Simulation summary

Crystal  Space group  Case  Theory  Remark  Formation energy [eV]
2H-SiC  P63mc  neutral Si-on-C antisite, under +1.5% of biaxial strain in the (0001) plane, 36-atom cell, C-rich  PET-OMAD-S (machine-learned potential)  -  3.89
PdCu2O4  C2/c  neutral O vacancy (site 1 of 2), 28-atom cell, from the pure elements  DFT (PBEsol)  -  1.93
Ge1 Si1 Sn1  P3m1, #156  O$_{i}$ (q = 0) defect, 24-atom simulation cell, with respect to the elemental phases  DFT (r2SCAN)  -  -2.07
galaxite (MnAl$_2$O$_4$)  -  V$_{Mn}$ (q = 0) defect, 56-atom simulation cell, with respect to the elemental phases  DFT (r2SCAN)  -  5.26
ordered In$_{0.5}$Ga$_{0.5}$As  P3m1, #156  In$_{Ga}$ (q = 0) defect, 36-atom simulation cell, with respect to the elemental phases  PET-OMat-S+D3(BJ) (machine-learned potential)  -  0.14
ordered Sn$_{0.25}$Ge$_{0.75}$S$_{0.5}$Se$_{0.5}$  Pm, #6  V$_{Sn}$ (q = 0) defect, 32-atom simulation cell, with respect to the elemental phases  rVV10  -  2.09
Cl1 P1 Zr1  P3m1, #156  V$_{Cl}$ (q = 0) defect, referenced to the elemental phases, 27 atoms per supercell, biaxial ε$_∥$ = +2.4% in (0001)  MACE-MPA-0+D3(BJ) (machine-learned potential)  -  3.69
rock-salt YSe  Fm-3m  neutral H interstitial, 32-atom cell, Y-rich  PET-MAD-S 1.6 (machine-learned potential)  -  -0.02
Ga1 Lu1 O3  Cm, #8  V$_{Lu}$ (q = 0) defect (6-fold site), 30-atom simulation cell, with respect to the elemental phases  r2SCAN+D4  doubtful: it includes the strain energy of another functional's geometry  11.72
ordered Sn$_{0.1}$Ge$_{0.9}$  R3m, #160  Sn$_{Ge}$ (q = 0) defect (site 3 of 9), Sn-rich case, periodic cell with 30 atoms  SevenNet-0 (machine-learned potential)  -  0.18
Li1 P1 S3  C2/m, #12  S$_{Li}$ (q = 0) defect, 30-atom simulation cell, with respect to the elemental phases  DFT (PBE)  -  4.23
defect chalcopyrite ZnGa2S4  I-4  neutral Ga vacancy (site 2 of 2), 35-atom cell, from the pure elements  DFT (r2SCAN)  -  5.79
C1 Ge2 Si2 Sn1  P3m1, #156  Si$_{Ge}$ (q = 0) defect (next to 4 Si), 24-atom simulation cell, with respect to the elemental phases  PBE+D3(BJ)  doubtful: it includes the strain energy of another functional's geometry  -0.11
Ni1 Pt1 Sn2 Zr2  R3m, #160  Ni$_{i}$ (q = 0) defect, 24-atom simulation cell, with respect to the elemental phases  DFT (PBE)  doubtful: it includes the strain energy of another functional's geometry  0.82
F6 Na2 Th1  P$\bar{6}$2m, #189  Th$_{Na}$ (q = 0) defect, 27-atom simulation cell, with respect to the elemental phases  r2SCAN+rVV10  doubtful: it includes the strain energy of another functional's geometry  3.37
GaAl6P7  Cm  neutral P vacancy (site 6 of 7), 42-atom cell, from the pure elements  PET-OMat-S (machine-learned potential)  -  3.65
ordered Hf$_{0.5}$Zr$_{0.5}$Se$_2$  -  Zr$_{Hf}$ (q = 0) defect in a sheet, 36-atom simulation cell, with respect to the elemental phases  DFT (PBEsol)  -  -0.02
As1 Li1 Se2  C2/m, #12  V$_{Se}$ (q = 0) defect (6-fold site), 32-atom simulation cell, with respect to the elemental phases  PET-OMAD-S (machine-learned potential)  -  1.17
CdHgSTe  R3m  neutral Hg vacancy, 28-atom cell, from the pure elements  DFT (PBEsol)  -  1.95
Nb1 O4 V1  P$\bar{4}$2$_1$m, #113  Vac$_{Nb}$ (q = 0) defect, 24-atom simulation cell, with respect to the elemental phases  DFT (PBEsol)  -  4.94
C1 N1 Nb1 Ta1  P3m1, #156  C$_{N}$ (q = 0) defect, 36-atom simulation cell, with respect to the elemental phases  PET-MAD-S 1.6 (machine-learned potential)  -  2.31
Ga1 In6 P7  R3m, #160  V$_{P}$ (q = 0) defect (site 1 of 7), 42-atom simulation cell, with respect to the elemental phases  PET-OMat-S (machine-learned potential)  -  2.08
4H-SnSe$_2$  -  H$_{i}$ (q = 0) defect, -3% biaxial (0001) strain, 24-atom supercell, Se-rich conditions  PET-OMat-S+D3(BJ) (machine-learned potential)  -  0.47
Al1 In5 N6  P3m1, #156  Al$_{i}$ (q = 0) defect, 36-atom simulation cell, with respect to the elemental phases  DFT (PBEsol)  doubtful  2.48